Simulation summary

MgYHgTl [F4̄3m], Tl_Y⁰ center, relative to the pure elements, supercell of 32 atoms by HSE06 (remark: doubtful: it includes the strain energy of another functional's geometry) -> E_f 1.9 eV
AsSe2 [C2/m], sheet, 3 layers by optB88-vdW -> orientationally averaged effective hole mass (harmonic average) 0.196 m_0
BaY3Ru [P63/mmc], (10-10) surface, 6.7 Å film by r2SCAN -> surface energy γ 0.6 J/m^2
RuPt₂ [I4/mmm], Ru_Pt⁰ center, simulation box of 27 atoms by r2SCAN -> density of states N(E) averaged over approximately E_F ± 0.4 eV 1.224 states/eV per atom
Ca₂RhNi₃Sb₄ [C222], Pd_Ni center (4-fold site), on 1 of 9 sublattice sites by r2SCAN -> density of states N(E) averaged over approximately E_F ± 0.4 eV 0.549 states/eV per atom
WSTe [R3m], 2D sheet, thickness of 2 layers by MGGAC -> computed lowest direct bandgap 1.751 eV
MgAuCu₂ [P4/mmm], V_Au⁰ center, simulation box of 32 atoms by r2SCAN -> density of states N(E) averaged over approximately E_F ± 0.4 eV 0.289 states/eV per atom
HfZrTi3N5 [I4mm] by PET-OMAD-S (machine-learned potential) -> formation energy per atom -1.9 eV per atom
La₂Ir₄CuSi₃ [P4̄m2], V_Ir⁰ center (site 2 of 3), simulation box of 30 atoms by r2SCAN -> density of states N(E) averaged over approximately E_F ± 0.4 eV 0.492 states/eV per atom
V₅GaGe₂ (101) surface [I4/mcm], t_film = 8.5 Å by PBEsol -> surface energy γ 2.2 J/m^2
W3MoS3Se5 [Pm], Fe substituting for Mo, 1 in 4 by r2SCAN+rVV10 -> length of lattice vector a 5.616 angstrom, cell parameter along the b axis 3.262 angstrom, c 12.94 angstrom, mean distance between the dopant and its 6 nearest neighbours 2.368 angstrom, relative change in mean atomic volume -0.272 %
portlandite (CaH₂O₂), V_Ca⁰ center, simulation box of 45 atoms by r2SCAN -> net spin magnetization integrated over the cell 2 Bohr magnetons, maximum local spin moment 0.110 Bohr magnetons